Relaxed structures from a DFT study of these cases:
- H2 adsorbed on AlN(0001), with NH2 on three in four of the top Al atoms and NH3 on the rest, carrying the product of Ru(dmbd)(CO)3 → Ru(dmbd)(CO)2* + CO
- the reaction Ru(dmbd)(CO)2* + H2 → RuH(CO)2(dmbd·H)* (and then RuC8H12O2 leaves to the gas) on AlN(0001), with NH2 on three in four of the top Al atoms and NH3 on the rest, carrying the product of Ru(dmbd)(CO)3 → Ru(dmbd)(CO)2* + CO
- the reaction Ru(dmbd)(CO)2* + H2 → Ru(dmbd)(CO)2(H2) (which leaves the surface) on AlN(0001), with NH2 on three in four of the top Al atoms and NH3 on the rest, carrying the product of Ru(dmbd)(CO)3 → Ru(dmbd)(CO)2* + CO
- the reaction Ru(dmbd)(CO)2* + H2 → Ru(dmbd)(CO)(H2)* + CO on AlN(0001), with NH2 on three in four of the top Al atoms and NH3 on the rest, carrying the product of Ru(dmbd)(CO)3 → Ru(dmbd)(CO)2* + CO

They can include metastable forms and reference structures, such as a clean host or a free molecule. Learned potentials proposed many of the starting structures, and made any amorphous part.

A slab (48 Al, 8 C, 48 H, 60 N, 2 O and 1 Ru atoms), relaxed in r2SCAN+rVV10 with the first 57 atoms held:
167
Lattice="10.7517 0 0 -5.3759 9.3113 0 0 0 32.5" pbc="T T F"
H 1.787 0.009 6
H -0.886 1.552 6
H 1.786 3.095 6
H 7.163 3.113 6
H 4.49 4.656 6
H 1.787 6.216 6
H 7.163 6.199 6
H -0.885 7.759 6
H 1.787 9.303 6
N 7.169 0.002 7.022
N 4.48 1.552 7.023
N 9.854 1.552 7.022
N 1.793 3.106 7.022
N 7.169 3.103 7.022
N -0.896 4.656 7.023
N 4.478 4.656 7.022
N -3.583 6.209 7.023
N 1.793 6.206 7.022
N -0.897 7.76 7.023
N 4.48 7.759 7.023
N -3.583 9.31 7.023
Al 3.621 0.063 7.587
Al 0.896 1.552 7.617
Al 6.199 1.552 7.587
Al 3.62 3.04 7.587
Al -1.755 3.167 7.587
Al 0.823 4.656 7.587
Al 6.272 4.656 7.617
Al -1.755 6.144 7.587
Al 3.62 6.271 7.587
Al 0.896 7.76 7.617
Al 6.199 7.759 7.587
Al 3.621 9.248 7.587
N 3.584 0 9.482
N 8.96 0 9.482
N 0.896 1.552 9.482
N 6.272 1.552 9.482
N -1.792 3.104 9.482
N 3.584 3.104 9.482
N 0.896 4.656 9.482
N 6.272 4.656 9.482
N -1.792 6.208 9.482
N 3.584 6.208 9.482
N -4.48 7.759 9.482
N 0.896 7.759 9.482
Al 1.792 0 10.07
Al 7.168 0 10.07
Al -0.896 1.552 10.07
Al 4.48 1.552 10.07
Al 1.792 3.104 10.07
Al 7.168 3.104 10.07
Al -0.896 4.656 10.07
Al 4.48 4.656 10.07
Al -3.584 6.208 10.07
Al 1.792 6.208 10.07
Al -0.896 7.759 10.07
Al 4.48 7.759 10.07
N 1.79 0.005 11.946
N 7.163 3.108 11.949
N 7.163 6.204 11.946
N -0.888 7.758 11.947
N 1.79 9.308 11.948
N -0.891 1.548 11.951
N 4.48 1.554 11.957
N 1.79 3.103 11.953
N -0.894 4.656 11.953
N 4.482 4.655 11.953
N 1.793 6.211 11.955
N 4.479 7.76 11.96
Al 8.954 0.003 12.568
Al 6.277 1.55 12.559
Al 0.899 1.553 12.581
Al 3.58 3.108 12.571
Al 8.958 3.099 12.552
Al 0.9 4.658 12.568
Al 6.269 4.657 12.583
Al -1.797 6.21 12.552
Al 3.585 6.203 12.573
Al -4.474 7.762 12.56
Al 0.899 7.761 12.582
Al -1.794 9.306 12.553
N 6.276 1.546 14.442
N 8.958 3.099 14.424
N -1.8 6.209 14.426
N -4.47 7.767 14.438
N -1.791 9.302 14.428
N 8.946 0.002 14.456
N 0.902 1.554 14.46
N 3.578 3.102 14.459
N 0.895 4.664 14.455
N 6.269 4.658 14.462
N 3.593 6.203 14.461
N 0.903 7.765 14.464
Al 4.483 1.541 14.976
Al -0.908 4.654 14.976
Al -0.894 7.751 15.049
Al 4.489 7.764 14.99
Al 1.802 0.007 15.071
Al 7.153 0.01 15.094
Al -0.894 1.556 15.063
Al 1.782 3.108 15.092
Al 7.174 3.105 15.065
Al 4.485 4.645 15.099
Al 1.8 6.214 15.082
Al 7.165 6.208 15.069
N 1.9 0.108 16.929
N -0.839 1.495 16.911
N 4.472 1.484 16.907
N 7.214 3.148 16.914
N 1.653 3.174 16.936
N 4.517 4.518 16.944
N -1.001 4.659 16.911
N 7.072 6.236 16.928
N 1.905 6.32 16.92
N -0.841 7.643 16.89
N 4.628 7.811 16.927
N 1.876 9.275 17.017
H 1.979 8.252 17.118
H 8.194 0.308 17.202
H 3.585 1.019 17.192
H -0.043 2.058 17.215
H 6.32 3.531 17.224
H -1.888 4.193 17.187
H -0.981 5.644 17.227
H 5.495 7.29 17.185
H 4.697 8.801 17.221
H 1.097 0.581 17.328
H 5.264 0.975 17.311
H 4.514 2.441 17.269
H -0.212 4.136 17.297
H 7.042 5.303 17.326
H 0.005 8.006 17.312
H 9.134 1.893 17.42
H 7.259 2.246 17.377
H 1.777 4.075 17.375
H 3.68 4.217 17.421
H 2.647 5.824 17.394
H -2.887 6.666 17.391
H 3.826 7.389 17.389
H -1.577 8.112 17.401
H -3.45 8.535 17.423
H 2.026 2.454 17.539
H 5.004 5.18 17.533
H 1.098 6.352 17.527
H 6.502 2.847 19.343
Ru 6.875 0.087 19.413
H 8.414 2.388 19.382
C 2.479 7.816 19.693
C -0.144 8.527 19.669
C 5.934 2.059 19.824
H 4.857 2.194 19.773
H 9.596 1.083 19.857
C 8.572 1.44 19.887
O 3.08 6.869 19.979
O -1.155 8.076 20.004
C 6.424 1.46 21.031
C 7.819 1.133 21.063
H 4.476 1.104 21.843
H 3.992 9.258 21.938
H 0.65 6.962 22.119
C 8.459 0.465 22.243
C 5.509 1.175 22.184
H 5.76 0.256 22.711
H 0.829 6.536 22.701
H 2.426 9.059 22.733
H 5.562 1.999 22.902
H 8.742 1.222 22.981

A slab (48 Al, 8 C, 48 H, 60 N, 2 O and 1 Ru atoms), relaxed in r2SCAN+rVV10 with the first 57 atoms held:
167
Lattice="10.7517 0 0 -5.3759 9.3113 0 0 0 32.5" pbc="T T F"
H 1.787 0.009 6
H -0.886 1.552 6
H 1.786 3.095 6
H 7.163 3.113 6
H 4.49 4.656 6
H 1.787 6.216 6
H 7.163 6.199 6
H -0.885 7.759 6
H 1.787 9.303 6
N 7.169 0.002 7.022
N 4.48 1.552 7.023
N 9.854 1.552 7.022
N 1.793 3.106 7.022
N 7.169 3.103 7.022
N -0.896 4.656 7.023
N 4.478 4.656 7.022
N -3.583 6.209 7.023
N 1.793 6.206 7.022
N -0.897 7.76 7.023
N 4.48 7.759 7.023
N -3.583 9.31 7.023
Al 3.621 0.063 7.587
Al 0.896 1.552 7.617
Al 6.199 1.552 7.587
Al 3.62 3.04 7.587
Al -1.755 3.167 7.587
Al 0.823 4.656 7.587
Al 6.272 4.656 7.617
Al -1.755 6.144 7.587
Al 3.62 6.271 7.587
Al 0.896 7.76 7.617
Al 6.199 7.759 7.587
Al 3.621 9.248 7.587
N 3.584 0 9.482
N 8.96 0 9.482
N 0.896 1.552 9.482
N 6.272 1.552 9.482
N -1.792 3.104 9.482
N 3.584 3.104 9.482
N 0.896 4.656 9.482
N 6.272 4.656 9.482
N -1.792 6.208 9.482
N 3.584 6.208 9.482
N -4.48 7.759 9.482
N 0.896 7.759 9.482
Al 1.792 0 10.07
Al 7.168 0 10.07
Al -0.896 1.552 10.07
Al 4.48 1.552 10.07
Al 1.792 3.104 10.07
Al 7.168 3.104 10.07
Al -0.896 4.656 10.07
Al 4.48 4.656 10.07
Al -3.584 6.208 10.07
Al 1.792 6.208 10.07
Al -0.896 7.759 10.07
Al 4.48 7.759 10.07
N 1.791 0.005 11.946
N 7.162 3.107 11.949
N 7.164 6.203 11.947
N -0.888 7.758 11.947
N 1.79 9.307 11.948
N -0.892 1.549 11.952
N 4.48 1.553 11.959
N 1.79 3.103 11.95
N -0.895 4.656 11.954
N 4.483 4.655 11.952
N 1.792 6.213 11.956
N 4.479 7.76 11.958
Al 8.952 0.002 12.567
Al 6.28 1.548 12.562
Al 0.899 1.553 12.579
Al 3.579 3.109 12.568
Al 8.955 3.1 12.553
Al 0.9 4.657 12.565
Al 6.27 4.656 12.583
Al -1.796 6.213 12.556
Al 3.586 6.203 12.568
Al -4.474 7.762 12.559
Al 0.898 7.763 12.586
Al -1.794 9.304 12.555
N 6.28 1.542 14.446
N 8.953 3.101 14.427
N -1.799 6.213 14.433
N -4.471 7.766 14.436
N -1.791 9.299 14.43
N 8.946 0 14.453
N 0.902 1.555 14.455
N 3.575 3.103 14.454
N 0.894 4.662 14.45
N 6.269 4.656 14.463
N 3.596 6.203 14.453
N 0.901 7.768 14.47
Al 4.482 1.543 14.963
Al -0.907 4.656 14.973
Al 4.488 7.763 14.986
Al 1.799 0.008 15.067
Al 7.16 0.006 15.116
Al -0.895 1.554 15.052
Al 1.78 3.109 15.093
Al 7.169 3.102 15.072
Al 4.483 4.645 15.094
Al 1.803 6.213 15.067
Al 7.163 6.209 15.069
Al -0.892 7.754 15.069
N 1.891 0.115 16.917
N -0.86 1.507 16.903
N 4.487 1.498 16.889
N 7.192 3.138 16.928
N 1.649 3.169 16.939
N 4.516 4.519 16.94
N -1.001 4.673 16.908
N 7.069 6.236 16.93
N 1.906 6.315 16.899
N -0.856 7.658 16.918
N 4.619 7.819 16.922
N 1.883 9.292 17.043
H 8.196 0.327 17.248
H 3.606 1.035 17.19
H -0.058 2.066 17.199
H 6.306 3.54 17.237
H -1.884 4.205 17.184
H -0.991 5.659 17.223
H 5.482 7.3 17.188
H 1.973 8.273 17.173
H 4.695 8.812 17.202
H 1.11 0.607 17.334
H 5.289 0.978 17.258
H 4.538 2.453 17.254
H -0.214 4.158 17.306
H 7.049 5.302 17.326
H 9.108 1.965 17.352
H 7.219 2.232 17.387
H 1.767 4.067 17.387
H 3.676 4.222 17.417
H 2.641 5.811 17.374
H -2.885 6.672 17.379
H 3.812 7.416 17.393
H -0.005 7.975 17.369
H -1.583 8.165 17.408
H -3.447 8.556 17.434
H 2.025 2.45 17.541
H 4.994 5.197 17.517
H 1.088 6.307 17.489
H 8.262 3.346 19.212
H -0.9 2.559 19.29
H 9.755 0.184 19.436
C 4.945 0.16 19.529
Ru 1.426 9.274 19.545
O 3.804 0.255 19.708
C 1.41 7.411 19.67
C 8.936 2.763 19.842
H 5.074 6.3 19.783
H 4.338 6.3 19.9
O 1.38 6.301 20.004
C 8.929 0.202 20.142
C 8.324 1.49 20.352
H 6.397 3.466 20.458
H -1.549 3.387 20.7
H 3.688 8.841 20.983
C 7.119 1.525 21.088
C 6.345 2.789 21.311
H 5.297 2.566 21.511
C 6.696 0.251 21.632
H 5.717 0.228 22.1
H 6.738 3.325 22.182
H 2.051 8.951 22.157

A slab (48 Al, 8 C, 46 H, 60 N, 2 O and 1 Ru atoms), relaxed in r2SCAN+rVV10 with the first 57 atoms held:
165
Lattice="10.7517 0 0 -5.3759 9.3113 0 0 0 32.5" pbc="T T F"
H 1.787 0.009 6
H -0.886 1.552 6
H 1.786 3.095 6
H 7.163 3.113 6
H 4.49 4.656 6
H 1.787 6.216 6
H 7.163 6.199 6
H -0.885 7.759 6
H 1.787 9.303 6
N 7.169 0.002 7.022
N 4.48 1.552 7.023
N 9.854 1.552 7.022
N 1.793 3.106 7.022
N 7.169 3.103 7.022
N -0.896 4.656 7.023
N 4.478 4.656 7.022
N -3.583 6.209 7.023
N 1.793 6.206 7.022
N -0.897 7.76 7.023
N 4.48 7.759 7.023
N -3.583 9.31 7.023
Al 3.621 0.063 7.587
Al 0.896 1.552 7.617
Al 6.199 1.552 7.587
Al 3.62 3.04 7.587
Al -1.755 3.167 7.587
Al 0.823 4.656 7.587
Al 6.272 4.656 7.617
Al -1.755 6.144 7.587
Al 3.62 6.271 7.587
Al 0.896 7.76 7.617
Al 6.199 7.759 7.587
Al 3.621 9.248 7.587
N 3.584 0 9.482
N 8.96 0 9.482
N 0.896 1.552 9.482
N 6.272 1.552 9.482
N -1.792 3.104 9.482
N 3.584 3.104 9.482
N 0.896 4.656 9.482
N 6.272 4.656 9.482
N -1.792 6.208 9.482
N 3.584 6.208 9.482
N -4.48 7.759 9.482
N 0.896 7.759 9.482
Al 1.792 0 10.07
Al 7.168 0 10.07
Al -0.896 1.552 10.07
Al 4.48 1.552 10.07
Al 1.792 3.104 10.07
Al 7.168 3.104 10.07
Al -0.896 4.656 10.07
Al 4.48 4.656 10.07
Al -3.584 6.208 10.07
Al 1.792 6.208 10.07
Al -0.896 7.759 10.07
Al 4.48 7.759 10.07
N 1.793 0.005 11.948
N -0.89 1.546 11.949
N 7.165 3.11 11.948
N 7.161 6.207 11.949
N 1.788 9.308 11.947
N 4.479 1.552 11.958
N 1.788 3.103 11.951
N -0.895 4.656 11.953
N 4.483 4.654 11.951
N 1.793 6.213 11.953
N -0.89 7.755 11.95
N 4.48 7.76 11.961
Al 8.951 0.002 12.564
Al 0.899 1.552 12.581
Al 6.278 1.553 12.555
Al 3.578 3.109 12.567
Al 8.96 3.097 12.55
Al 0.901 4.659 12.566
Al 6.27 4.658 12.583
Al -1.801 6.208 12.559
Al 3.585 6.201 12.568
Al -4.473 7.765 12.567
Al 0.898 7.762 12.582
Al -1.792 9.303 12.561
N 6.28 1.556 14.437
N 8.965 3.091 14.422
N 0.898 4.669 14.45
N -1.811 6.198 14.437
N -1.78 9.296 14.441
N 8.937 0.001 14.45
N 0.901 1.551 14.458
N 3.574 3.101 14.45
N 6.271 4.658 14.462
N 3.594 6.199 14.452
N -4.472 7.778 14.45
N 0.9 7.769 14.464
Al 4.485 1.547 14.965
Al -0.902 4.649 14.973
Al 4.481 7.763 14.978
Al 1.812 0.016 15.085
Al 7.145 0.015 15.084
Al -0.892 1.546 15.059
Al 1.78 3.11 15.09
Al 7.181 3.11 15.058
Al 4.483 4.642 15.094
Al 1.802 6.217 15.083
Al 7.152 6.213 15.083
Al -0.895 7.731 15.062
N 1.968 0.155 16.923
N -0.822 1.425 16.908
N 4.53 1.573 16.892
N 1.638 3.183 16.932
N 7.261 3.183 16.908
N 4.523 4.498 16.938
N -0.959 4.569 16.902
N 1.93 6.336 16.919
N 6.993 6.252 16.928
N -0.794 7.548 16.883
N 4.534 7.815 16.914
N 1.817 9.295 17.016
H 1.9 8.272 17.127
H 8.137 0.313 17.215
H 3.636 1.193 17.229
H 0.007 1.925 17.226
H 4.624 2.559 17.182
H 6.397 3.611 17.239
H -0.167 3.996 17.22
H -1.859 4.119 17.173
H 5.342 7.252 17.218
H 4.624 8.809 17.203
H 5.307 1.049 17.304
H -0.877 5.522 17.268
H 3.677 7.42 17.303
H 9.178 1.852 17.434
H 7.282 2.287 17.383
H 1.798 4.062 17.402
H 2.625 5.807 17.424
H -3.471 7.08 17.429
H -0.175 8.138 17.423
H -2.76 8.863 17.41
H 1.157 0.294 17.509
H 1.983 2.417 17.495
H 3.69 4.255 17.453
H 5.073 5.161 17.47
H 7.264 5.442 17.471
H 1.087 6.413 17.473
H -1.605 7.363 17.454
Ru 6.8 0.131 19.411
H 8.474 2.338 19.401
H 6.594 2.913 19.354
C -0.272 8.676 19.636
C 2.306 7.804 19.718
C 5.977 2.153 19.82
H 4.911 2.349 19.752
H 9.571 0.961 19.877
C 8.569 1.379 19.901
O -1.325 8.292 19.931
O 2.846 6.838 20.052
C 6.417 1.52 21.029
C 7.791 1.113 21.071
H 4.445 1.281 21.822
H 3.89 9.154 21.956
C 5.477 1.283 22.172
C 8.383 0.408 22.254
H 5.665 0.344 22.691
H 2.308 9.036 22.735
H 5.576 2.095 22.9
H 8.698 1.145 22.999

A slab (48 Al, 36 H and 60 N atoms), relaxed in r2SCAN+rVV10 with the first 57 atoms held:
144
Lattice="10.7517 0 0 -5.3759 9.3113 0 0 0 32.5" pbc="T T F"
H 1.787 0.009 6
H -0.886 1.552 6
H 1.786 3.095 6
H 7.163 3.113 6
H 4.49 4.656 6
H 1.787 6.216 6
H 7.163 6.199 6
H -0.885 7.759 6
H 1.787 9.303 6
N 7.169 0.002 7.022
N 4.48 1.552 7.023
N 9.854 1.552 7.022
N 1.793 3.106 7.022
N 7.169 3.103 7.022
N -0.896 4.656 7.023
N 4.478 4.656 7.022
N -3.583 6.209 7.023
N 1.793 6.206 7.022
N -0.897 7.76 7.023
N 4.48 7.759 7.023
N -3.583 9.31 7.023
Al 3.621 0.063 7.587
Al 0.896 1.552 7.617
Al 6.199 1.552 7.587
Al 3.62 3.04 7.587
Al -1.755 3.167 7.587
Al 0.823 4.656 7.587
Al 6.272 4.656 7.617
Al -1.755 6.144 7.587
Al 3.62 6.271 7.587
Al 0.896 7.76 7.617
Al 6.199 7.759 7.587
Al 3.621 9.248 7.587
N 3.584 0 9.482
N 8.96 0 9.482
N 0.896 1.552 9.482
N 6.272 1.552 9.482
N -1.792 3.104 9.482
N 3.584 3.104 9.482
N 0.896 4.656 9.482
N 6.272 4.656 9.482
N -1.792 6.208 9.482
N 3.584 6.208 9.482
N -4.48 7.759 9.482
N 0.896 7.759 9.482
Al 1.792 0 10.07
Al 7.168 0 10.07
Al -0.896 1.552 10.07
Al 4.48 1.552 10.07
Al 1.792 3.104 10.07
Al 7.168 3.104 10.07
Al -0.896 4.656 10.07
Al 4.48 4.656 10.07
Al -3.584 6.208 10.07
Al 1.792 6.208 10.07
Al -0.896 7.759 10.07
Al 4.48 7.759 10.07
N -0.889 1.549 11.945
N 7.167 3.111 11.945
N 1.787 9.307 11.945
N 1.794 0.005 11.951
N 4.478 1.551 11.958
N 1.788 3.103 11.951
N -0.896 4.658 11.958
N 4.483 4.653 11.952
N 1.793 6.212 11.951
N 7.163 6.207 11.951
N -0.893 7.755 11.951
N 4.481 7.758 11.958
Al 8.954 0.004 12.553
Al 0.898 1.552 12.582
Al 6.278 1.555 12.552
Al 3.577 3.107 12.567
Al 8.959 3.097 12.553
Al 0.902 4.66 12.567
Al 6.271 4.657 12.582
Al -1.8 6.211 12.567
Al 3.584 6.201 12.567
Al -4.473 7.765 12.567
Al 0.895 7.758 12.582
Al -1.791 9.303 12.567
N 8.947 0.004 14.427
N 6.282 1.561 14.427
N 8.962 3.091 14.427
N 0.898 1.551 14.461
N 3.572 3.101 14.451
N 0.899 4.668 14.451
N 6.272 4.658 14.46
N -1.812 6.203 14.452
N 3.592 6.199 14.451
N -4.474 7.779 14.452
N 0.895 7.758 14.461
N -1.778 9.297 14.452
Al 4.489 1.551 14.969
Al -0.902 4.648 14.97
Al 4.476 7.768 14.969
Al 1.81 0.017 15.085
Al 7.159 0.006 15.063
Al 9.855 1.542 15.063
Al 1.778 3.108 15.088
Al 7.177 3.108 15.063
Al 4.482 4.642 15.088
Al 1.803 6.217 15.089
Al 7.144 6.214 15.085
Al -0.89 7.736 15.084
N 7.036 0.025 16.923
N 1.949 0.155 16.928
N 9.899 1.428 16.924
N 4.583 1.545 16.9
N 1.627 3.159 16.932
N 7.252 3.204 16.924
N 4.512 4.487 16.931
N -0.955 4.568 16.901
N 1.917 6.322 16.933
N 6.954 6.269 16.927
N -0.846 7.544 16.927
N 4.431 7.853 16.9
H 5.419 0.984 17.173
H -0.028 1.935 17.242
H 4.693 2.519 17.21
H 6.403 3.67 17.24
H -0.165 3.986 17.21
H -1.858 4.124 17.174
H 3.531 7.463 17.208
H 1.678 8.369 17.241
H 4.501 8.856 17.174
H 3.713 1.151 17.269
H -0.861 5.517 17.272
H 5.205 7.294 17.271
H 7.823 0.45 17.4
H 9.132 1.891 17.398
H 7.226 2.308 17.397
H 1.801 4.023 17.423
H 3.676 4.207 17.421
H 2.574 5.741 17.432
H -3.597 7.141 17.397
H -1.707 7.284 17.387
H -2.783 8.851 17.403
H 1.125 0.279 17.502
H 1.975 2.372 17.464
H 5.02 5.181 17.464
H 7.263 5.501 17.508
H 1.059 6.422 17.459
H -0.345 8.201 17.51

A slab (48 Al, 36 H and 60 N atoms), relaxed in r2SCAN+rVV10 with the first 57 atoms held:
144
Lattice="10.7517 0 0 -5.3759 9.3113 0 0 0 32.5" pbc="T T F"
H 1.787 0.009 6
H -0.886 1.552 6
H 1.786 3.095 6
H 7.163 3.113 6
H 4.49 4.656 6
H 1.787 6.216 6
H 7.163 6.199 6
H -0.885 7.759 6
H 1.787 9.303 6
N 7.169 0.002 7.022
N 4.48 1.552 7.023
N 9.854 1.552 7.022
N 1.793 3.106 7.022
N 7.169 3.103 7.022
N -0.896 4.656 7.023
N 4.478 4.656 7.022
N -3.583 6.209 7.023
N 1.793 6.206 7.022
N -0.897 7.76 7.023
N 4.48 7.759 7.023
N -3.583 9.31 7.023
Al 3.621 0.063 7.587
Al 0.896 1.552 7.617
Al 6.199 1.552 7.587
Al 3.62 3.04 7.587
Al -1.755 3.167 7.587
Al 0.823 4.656 7.587
Al 6.272 4.656 7.617
Al -1.755 6.144 7.587
Al 3.62 6.271 7.587
Al 0.896 7.76 7.617
Al 6.199 7.759 7.587
Al 3.621 9.248 7.587
N 3.584 0 9.482
N 8.96 0 9.482
N 0.896 1.552 9.482
N 6.272 1.552 9.482
N -1.792 3.104 9.482
N 3.584 3.104 9.482
N 0.896 4.656 9.482
N 6.272 4.656 9.482
N -1.792 6.208 9.482
N 3.584 6.208 9.482
N -4.48 7.759 9.482
N 0.896 7.759 9.482
Al 1.792 0 10.07
Al 7.168 0 10.07
Al -0.896 1.552 10.07
Al 4.48 1.552 10.07
Al 1.792 3.104 10.07
Al 7.168 3.104 10.07
Al -0.896 4.656 10.07
Al 4.48 4.656 10.07
Al -3.584 6.208 10.07
Al 1.792 6.208 10.07
Al -0.896 7.759 10.07
Al 4.48 7.759 10.07
N 1.791 0.006 11.948
N -0.889 1.552 11.947
N 7.165 3.11 11.947
N 7.164 6.204 11.948
N -0.89 7.758 11.948
N 1.789 9.306 11.947
N 4.478 1.553 11.957
N 1.79 3.103 11.954
N -0.894 4.657 11.957
N 4.482 4.654 11.954
N 1.793 6.21 11.954
N 4.48 7.757 11.957
Al 8.957 0.005 12.555
Al 0.898 1.553 12.583
Al 6.277 1.552 12.555
Al 3.58 3.107 12.571
Al 8.957 3.099 12.555
Al 0.901 4.658 12.571
Al 6.27 4.657 12.583
Al -1.797 6.212 12.559
Al 3.583 6.202 12.571
Al -4.473 7.762 12.559
Al 0.896 7.757 12.583
Al -1.793 9.304 12.559
N 8.957 0.007 14.43
N 6.279 1.551 14.43
N 8.955 3.099 14.431
N -1.803 6.211 14.438
N -4.472 7.768 14.438
N -1.789 9.3 14.437
N 0.899 1.554 14.462
N 3.577 3.1 14.46
N 0.896 4.664 14.46
N 6.268 4.657 14.463
N 3.591 6.204 14.46
N 0.896 7.756 14.463
Al 4.488 1.542 14.975
Al -0.909 4.654 14.976
Al 4.484 7.772 14.975
Al 1.8 0.008 15.073
Al 7.169 0.003 15.069
Al 9.853 1.552 15.069
Al 1.781 3.106 15.091
Al 7.169 3.102 15.069
Al 4.484 4.645 15.09
Al 1.8 6.216 15.091
Al 7.157 6.21 15.073
Al -0.893 7.749 15.073
N 7.107 0.003 16.928
N 1.882 0.083 16.934
N 4.528 1.455 16.912
N 9.884 1.499 16.928
N 1.651 3.15 16.937
N 7.2 3.156 16.929
N 4.51 4.511 16.937
N -1.005 4.663 16.913
N 7.051 6.245 16.934
N 1.9 6.308 16.938
N -0.87 7.642 16.934
N 4.54 7.85 16.912
H 5.374 0.92 17.188
H 3.664 0.98 17.226
H -0.068 2.057 17.228
H 6.316 3.569 17.229
H -1.893 4.199 17.188
H -0.983 5.649 17.227
H 5.382 7.338 17.227
H 1.815 8.343 17.229
H 4.583 8.851 17.188
H 1.093 0.583 17.329
H 4.588 2.4 17.296
H -0.219 4.138 17.298
H 7.018 5.311 17.33
H 3.691 7.432 17.297
H -0.046 8.082 17.33
H 7.89 0.459 17.381
H 9.098 1.949 17.382
H 7.204 2.251 17.383
H 1.772 4.045 17.39
H 3.674 4.175 17.392
H 2.607 5.756 17.401
H -2.889 6.658 17.381
H -1.635 8.138 17.378
H -3.546 8.485 17.381
H 2.034 2.423 17.525
H 4.955 5.205 17.523
H 1.075 6.352 17.521

A molecule (8 C, 12 H, 2 O and 1 Ru atoms), relaxed in r2SCAN+rVV10:
23
pbc="F F F"
Ru -0.754 -0.923 -0.726
C -1.597 1.025 0.458
C -0.162 0.643 0.724
C 0.267 0.547 2.156
C 0.731 0.706 -0.369
C 2.203 0.458 -0.206
C 0.165 0.84 -1.679
H -2.202 0.938 1.357
H -1.705 2.022 0.019
H -0.483 0.026 2.752
H 1.21 0.018 2.267
H 0.396 1.545 2.592
H 2.428 -0.267 0.575
H 2.708 1.395 0.05
H 2.633 0.099 -1.141
H 0.837 0.734 -2.521
H -0.65 1.534 -1.851
C -1.523 -2.266 0.362
O -1.98 -3.1 1.007
C 0.322 -2.163 -1.513
O 1.018 -2.934 -2.012
H -1.71 -1.271 -1.978
H -2.151 0.392 -0.324
